First-principles data

Q: What does DFT-HSE06 give for a F–F defect pair (F$_{\mathrm{O}}$–F$_{\mathrm{O}}$) in cubic Y$_{2}$O$_{3}$ (charge +1, spin 1/2, about C1 symmetry, nucleus: Y with 4 O at 2.19 to 2.30 Å and 2 F at 2.32 to 2.42 Å, with the most spin) (remark: hardly checked against measurements for such a metal; this charge is never the stable one; the orbital term is left out, and may be large; the isotropic part lacks core polarization)?
A: The isotropic HFCC of ⁸⁹Y is -43.8 MHz and the axial component b of the ⁸⁹Y hyperfine tensor (where A∥ = a + 2b) is -4.20 MHz.